DFT results

Calculations on Ga2AlAsSb2 [Cm] with PBE yield an atomic volume of 27.9 Å^3/atom.
Calculations on the (100) surface plane of IrSbTe [Pca2_1] (16.0 Å film) with r2SCAN yield an ionization energy of 4.96 eV.
Calculations on the (100) surface plane of orthorhombic Ni3Sb (8.4 Å film) with revPBE yield an electronic density of states near the Fermi level (within about 0.2 eV) of 0.928 states/eV per atom.
Calculations on the (10-10) surface plane of B4 MgSe (14.6 Å film) with RPBE+D3 (remark: doubtful: it includes the strain energy of another functional's geometry) yield a surface energy per unit area of 0.59 J m-2.
Calculations on a freestanding sheet of 1T-Nb2CS2 (1 layer) with PBE+rVV10L yield an electronic density of states near the Fermi level (within about 0.2 eV) of 0.280 states/eV per atom.
Calculations on ordered Sn0.125Ge0.75Si0.125 [P3m1] with LDA yield an electronic density of states near the Fermi level (within about 0.4 eV) of 0.081 states/eV per atom.
With PBE+D3, we obtain for the (10-11) surface plane of CaMg2Sb2 [P-3m1] (14.2 Å film) an electron affinity (EA) of 3.97 eV.
Calculations on the Vac_Al^0 defect in D03 Fe3Al (32-atom cell) with PBEsol yield an average nearest-neighbor outward relaxation at the defect site of -0.202 Å and a largest displacement magnitude among host-lattice atoms of 0.202 Å.
With PBE, we obtain for the (100) surface plane of TaMoN [P4/nmm] (4.6 Å film) a work function Φ of 4.08 eV.
With r2SCAN, we obtain for the Si_Ti^0 defect in TiSi2O6 [C222] (36-atom cell, from the pure elements) a defect formation energy of 0.85 eV.
With MACE-MPA-0 (machine-learned potential), we obtain for the Vac_Lu^0 defect in hexagonal LuSi2 (36-atom cell, Si-rich) a defect formation energy of 1.40 eV.
Calculations on a freestanding sheet of graphite (C) [P6_3/mmc] (5 layers) with rev-vdW-DF2 yield an energy of cleavage of 0.46 J m-2.